First-principles data

Ba4In2Te2Se5 [Pnma]
functional: HSE
calculated least direct gap: 2.39 eV

Hf4C3 [C2/c], (110) surface
functional: r²SCAN
surface energy: 2.74 J/m²

LiHgAsO4 [I-4], neutral O vacancy
functional: r²SCAN
change of the net moment by a vacancy: 0.00 μB

Ga<sub>8</sub>Ag<sub>16</sub>B<sub>8</sub>TeSe<sub>31</sub> [P1]
functional: HSE
calculated band gap with spin-orbit coupling: 1.83 eV
density: 5.77 g/cm³
energy above competing phases: 31 meV/atom